Computed values

| crystal | symmetry | case | method | remark | defect formation energy [eV] |
|---|---|---|---|---|---|
| La2Ir4AsP3 | P-4m2 | neutral Ir interstitial, 30-atom cell, from the pure elements | mBEEF | doubtful: it includes the strain energy of another functional's geometry | 1.73 |